First-principles data

Q: What does r2SCAN meta-GGA give for C in an interstitial position in zinc-blende gallium phosphide (q = +1, spin S = 1/2)?
A: The on-site force constant of C along the softest direction is 3.5 eV/Å², the on-site force constant of C along the intermediate principal axis is 22.7 eV/Å² and the on-site IFC of C (stiffest axis) is 30.6 eV/Å².